{"formula": "Cr2CoB2", "sg": "P4/mbm", "case": "(101) surface, 5.2 Å film", "xc": "r2SCAN", "E_surf [J/m²]": 3.37}
{"formula": "Ag2CuSbTe4", "sg": "I-42m", "case": "(100) surface plane, t_film = 15.5 Å", "xc": "optPBE-vdW", "remark": "doubtful: it includes the strain energy of another functional's geometry", "E_surf [J/m²]": 0.42}
{"formula": "ScTaO4", "sg": "Pmn2_1", "case": "(100) surface plane, t_film = 7.8 Å", "xc": "PBEsol", "E_surf [J/m²]": 0.55}
{"formula": "Nb8Co", "sg": "I4/mmm", "case": "(100) surface plane, t_film = 9.6 Å", "xc": "PBEsol", "E_surf [J/m²]": 2.81}
{"formula": "Ca3Zn2Ge4", "sg": "C2/m", "case": "(010) surface plane, t_film = 8.4 Å", "xc": "HSE06", "remark": "doubtful: it includes the strain energy of another functional's geometry", "E_surf [J/m²]": 0.82}
{"formula": "YNbSi", "sg": "P4/nmm", "case": "(001) surface plane, t_film = 15.4 Å", "xc": "HSE06", "remark": "doubtful: it includes the strain energy of another functional's geometry", "E_surf [J/m²]": 0.87}
{"formula": "VIr2Al8", "sg": "Immm", "case": "(001) surface plane, t_film = 11.1 Å", "xc": "r2SCAN+SOC", "E_surf [J/m²]": 2.12}
{"formula": "VWAl", "sg": "P3m1", "case": "(11-20) surface plane, t_film = 10.8 Å", "xc": "MACE-MPA-0 (machine-learned potential)", "E_surf [J/m²]": 2.24}
{"formula": "BaCaSn", "sg": "Pnma", "case": "(001) surface, 9.6 Å film", "xc": "HSE06", "E_surf [J/m²]": 0.56}
{"formula": "SrMgGa4", "sg": "P-6m2", "case": "(11-20) surface plane, t_film = 11.0 Å", "xc": "HISS", "remark": "doubtful: it includes the strain energy of another functional's geometry", "E_surf [J/m²]": 0.78}
{"formula": "CsKAgSb", "sg": "Ama2", "case": "(110) surface plane, t_film = 7.7 Å", "xc": "r2SCAN", "E_surf [J/m²]": 0.42}
{"formula": "NaNiO2", "sg": "Pmmn", "case": "(010) surface plane, t_film = 6.8 Å", "xc": "optB88-vdW", "remark": "doubtful: it includes the strain energy of another functional's geometry", "E_surf [J/m²]": 0.61}
{"formula": "Hf6GaP2", "sg": "P-62m", "case": "(10-10) surface plane, t_film = 6.2 Å", "xc": "HSE06", "remark": "doubtful: it includes the strain energy of another functional's geometry", "E_surf [J/m²]": 1.95}
{"formula": "Hf2PdAu3", "sg": "P4mm", "case": "(110) surface plane, t_film = 4.9 Å", "xc": "PBEsol", "E_surf [J/m²]": 1.50}
{"formula": "Ba2NH", "sg": "P-3m1", "case": "(11-20) surface, 3.9 Å film", "xc": "MS1", "E_surf [J/m²]": 0.27}
{"formula": "CoNi5", "sg": "P-6m2", "case": "(11-20) surface plane, t_film = 6.1 Å", "xc": "PBEsol", "E_surf [J/m²]": 2.75}
{"formula": "Pd2AgSn", "sg": "Fm-3m", "case": "(110) surface plane, t_film = 6.8 Å", "xc": "HSE06", "remark": "doubtful: it includes the strain energy of another functional's geometry", "E_surf [J/m²]": 1.01}
{"formula": "NaO2Cl", "sg": "C2/c", "case": "(010) surface plane, t_film = 12.9 Å", "xc": "PBEsol", "E_surf [J/m²]": 0.20}
{"formula": "IrPt8", "sg": "I4/mmm", "case": "(100) surface, 8.3 Å film", "xc": "WC", "remark": "doubtful: it includes the strain energy of another functional's geometry", "E_surf [J/m²]": 2.27}
{"formula": "L12 Ag3In", "case": "(311) surface plane, t_film = 6.2 Å", "xc": "WC", "remark": "doubtful: it includes the strain energy of another functional's geometry", "E_surf [J/m²]": 1.16}
{"formula": "Sc4ZrAg5", "sg": "P4/mmm", "case": "(110) surface plane, t_film = 9.5 Å", "xc": "r2SCAN+D3(BJ)-ATM", "E_surf [J/m²]": 1.42}
{"formula": "Ta2AlO6", "sg": "P4_2/mnm", "case": "(100) surface plane, t_film = 9.3 Å", "xc": "PBEsol", "E_surf [J/m²]": 1.07}
{"formula": "CaScCu2Ga2", "sg": "P-3m1", "case": "(11-20) surface plane, t_film = 4.3 Å", "xc": "PET-OMAD-S (machine-learned potential)", "E_surf [J/m²]": 1.30}
{"formula": "Ca5Zn4Ge", "sg": "P4/mmm", "case": "(110) surface plane, t_film = 5.1 Å", "xc": "HSE06", "remark": "doubtful: it includes the strain energy of another functional's geometry", "E_surf [J/m²]": 0.61}